{"formula": "(001) monoclinic Ni3Si4 surface", "sg": "C2/m, No. 12", "case": "13.5-Å-thick slab", "xc": "r²SCAN", "N(E) within ~0.2 eV of EF [states/eV per atom]": 0.306}
{"formula": "rhombohedral SrCa2MgAu4", "sg": "R-3m, No. 166", "xc": "GGA-PBEsol", "remark": "without LO-TO splitting", "highest-frequency Γ mode without LO–TO splitting [cm-1]": 245}
{"formula": "(100) orthorhombic TiCo2NiSi2 surface", "sg": "Pmn21, No. 31", "case": "3.6-Å-thick slab", "xc": "r²SCAN", "EA [eV]": 3.82}
{"formula": "(10-10) Ti2GaC MAX phase surface", "sg": "P63/mmc, No. 194", "case": "10.5-Å-thick slab", "xc": "HSE06", "N(E) within ~0.2 eV of EF [states/eV per atom]": 0.359}
{"formula": "triclinic Hf4Zr3C2N5", "sg": "P1, No. 1", "case": "neutral hafnium on the zirconium site (site 2 of 3), 42-atom simulation cell, with respect to the elemental phases", "xc": "GGA-PBEsol", "E_form [eV]": -0.04}
{"formula": "monoclinic HfPtS4", "sg": "C2/m, No. 12", "case": "two-dimensional crystal, layer count 1", "xc": "MS-B86bl", "valence band maximum below the vacuum level [eV]": 6.18}
{"formula": "tetragonal Hf2Co2Pt2ZnAl", "sg": "P-4m2, No. 115", "case": "neutral hafnium on the platinum site, supercell of 32 atoms", "xc": "GGA-PBEsol", "mean outward relaxation of the nearest neighbours around the defect [angstrom]": 0.029, "maximum atomic displacement in the host lattice [angstrom]": 0.306}
{"formula": "orthorhombic Hf4Zr2FeAs2", "sg": "Amm2, No. 38", "xc": "mBEEF", "N(E) within ~0.4 eV of EF [states/eV per atom]": 0.776, "mixing energy relative to Zr6FeAs2 and Hf6FeAs2 in the P-62m structure [meV per atom]": 34.90}
{"formula": "(100) tetragonal DyAgSb2 surface", "sg": "P4/nmm, No. 129", "case": "4.3-Å-thick slab", "xc": "GGA-PBEsol", "calculated band gap Eg [eV]": 0.00}
{"formula": "(100) tetragonal FePt2Ga surface", "sg": "I4/mmm, No. 139", "case": "7.8-Å-thick slab", "xc": "SCAN+rVV10", "N(E) within ~0.2 eV of EF [states/eV per atom]": 0.590, "maximum local spin moment [Bohr magnetons]": 3.336}
{"formula": "Ti2Rh6B", "sg": "Fm-3m", "case": "(111) surface, 13.5 Å film", "xc": "r²SCAN", "E_surf [J/m2]": 2.46}
{"formula": "RbNaS", "sg": "P4/nmm", "case": "(100) surface, 4.7 Å film", "xc": "sX-LDA", "valence band maximum below the vacuum level [eV]": 3.11}
{"formula": "tetragonal CaHI", "sg": "P4/nmm, No. 129", "xc": "GLLB-SC", "remark": "doubtful: the result may owe much to the strain of another method's geometry", "calculated lowest direct bandgap [eV]": 6.243}
{"formula": "PdTl2F6", "sg": "Fm-3m", "case": "(110) surface, 12.1 Å film", "xc": "HSE06", "E_surf [J/m2]": 0.10}
{"formula": "triclinic Zr3PTe14", "sg": "P1, No. 1", "case": "far configuration", "xc": "r2SCAN+D3(BJ)", "closest separation of the P atom pair [angstrom]": 4.815}
{"formula": "(001) cubic SnF3 surface", "sg": "Fm-3m, No. 225", "case": "4.3-Å-thick slab", "xc": "HSE06", "valence band maximum below the vacuum level [eV]": 8.99}
{"formula": "Co6PdNi", "sg": "P3m1", "case": "(11-20) surface, 6.3 Å film", "xc": "GGA-PBEsol", "E_surf [J/m2]": 2.60}
{"formula": "monoclinic Fe2RuCo5Ni2", "sg": "Cm, No. 8", "xc": "r²SCAN", "remark": "doubtful: it includes the strain energy of another functional's geometry", "formation energy from the elements [eV per atom]": 0.08}
{"formula": "(110) tetragonal Y4TaN5 surface", "sg": "I4, No. 79", "case": "15.8-Å-thick slab", "xc": "HSEsol", "remark": "doubtful: it includes the strain energy of another functional's geometry", "E_surf [J/m2]": 2.01}
{"formula": "Ca2Cu2Sn", "sg": "C2/c", "case": "(010) surface, 11.2 Å film", "xc": "HSE06", "N(E) within ~0.4 eV of EF [states/eV per atom]": 0.306}
{"formula": "orthorhombic ScTiN", "sg": "Pnma, No. 62", "xc": "HSE06", "N(E) within ~0.4 eV of EF [states/eV per atom]": 0.513}
{"formula": "gamma-MoC", "case": "silicon replacing carbon, on 1 of 18 sublattice sites", "xc": "HSE06", "N(E) within ~0.4 eV of EF [states/eV per atom]": 0.190}
{"formula": "(110) MnP-type PdGe surface", "sg": "Pnma, No. 62", "case": "7.6-Å-thick slab", "xc": "r²SCAN", "E_vac − EF [eV]": 4.50}
{"formula": "(010) orthorhombic Mg3Ga2Al surface", "sg": "Ibam, No. 72", "case": "21.3-Å-thick slab", "xc": "rev-vdW-DF2", "E_vac − EF [eV]": 3.77}
{"formula": "MgP2", "sg": "Cmce", "case": "Sb substituting for P (3-fold site), 1 in 48", "xc": "PBEsol+D3(BJ)", "calculated maximum bandgap in the neighbourhood of the Fermi energy [eV]": 0.561, "calculated energy gap between occupied and unoccupied states [eV]": 0.561}
{"formula": "(110) tetragonal Ca5ZnIn4 surface", "sg": "P4/mmm, No. 123", "case": "10.7-Å-thick slab", "xc": "LDA", "remark": "doubtful: the cells may differ in a second way, such as a distortion that only some of them made, so their differences needn't come from the stated change", "N(E) within ~0.2 eV of EF [states/eV per atom]": 0.566}
{"formula": "(010) monoclinic Ca2SiO4 surface", "sg": "C2/c, No. 15", "case": "11.0-Å-thick slab", "xc": "r²SCAN", "E_surf [J/m2]": 0.72}
{"formula": "SrCa3Ag8", "sg": "C2", "xc": "PET-OMAD-S (machine-learned potential)", "average volume per atom [Å^3/atom]": 22.8}
{"formula": "(101) tetragonal MnAu4Ag surface", "sg": "P4/mmm, No. 123", "case": "12.5-Å-thick slab", "xc": "HSE06", "remark": "not the ground state; doubtful: it includes the strain energy of another functional's geometry", "E_surf [J/m2]": 1.13}
{"formula": "(110) tetragonal Zr4Al surface", "sg": "I4/m, No. 87", "case": "5.0-Å-thick slab", "xc": "r²SCAN", "E_surf [J/m2]": 1.98}
{"formula": "monoclinic WO3", "sg": "P21/c, No. 14", "case": "yttrium replacing tungsten (site 2 of 2), on 1 of 8 sublattice sites", "xc": "HSE06", "remark": "doubtful: the cell isn't fully relaxed", "calculated maximum bandgap in the neighbourhood of the Fermi energy [eV]": 2.017, "calculated energy gap between occupied and unoccupied states [eV]": 2.017, "total magnetization of the cell [Bohr magnetons]": 3, "maximum local spin moment [Bohr magnetons]": 0.789, "observed": "undoped WO3 (P21/c): band gap 2.7 eV"}
{"formula": "trigonal HfNb5C3N3", "sg": "P3m1, No. 156", "case": "neutral nitrogen vacancy defect (site 1 of 3), 48-atom simulation cell, with respect to the elemental phases", "xc": "GGA-PBEsol", "E_form [eV]": 3.02}